Task: estimate the LDA result for AsP₃ (R3̄m).
Answer: density of states within about 0.4 eV of the Fermi level 0.172 states/eV per atom, energy of mixing from As and P in the R-3m structure 40.85 meV/atom and Poisson's ratio (Hill average) 0.180

Task: estimate the revPBE result for Ag substituting for Au in AuIn2 (Fm-3m) (1 in 8) (remark: doubtful).
Answer: density of states within about 0.4 eV of the Fermi level 0.328 states/eV per atom

Q: What does r²SCAN give for TiV₃O₈ (Immm)?
A: The density of states within about 0.4 eV of the Fermi level is 0.442 states/eV per atom, the spin polarisation near the Fermi level is 99.79 % and the largest spin moment on one atom is 0.879 μB.

Q: What does r²SCAN give for LiMgPtSn (F4̄3m)?
A: The density of states within about 0.4 eV of the Fermi level is 0.245 states/eV per atom.

Task: estimate the AM05 result for ZrTiRe4 (P63mc).
Answer: density of states within about 0.4 eV of the Fermi level 1.045 states/eV per atom

Q: What does r²SCAN give for Al (Fm-3m)?
A: The density of states within about 0.4 eV of the Fermi level is 0.384 states/eV per atom.

Task: estimate the SCAN result for phosphorus substituting for silicon (P(Si)) in SnGeSi (P3̄m1) (25% P substitution) (remark: doubtful).
Answer: density of states within about 0.4 eV of the Fermi level 0.126 states/eV per atom

Q: What does GGA-PBE give for indium substituting for germanium (In(Ge)) (site 1 of 2) in Ge₂SbGaTe₅ (P3m1) (25% In substitution)?
A: The density of states within about 0.4 eV of the Fermi level is 0.309 states/eV per atom.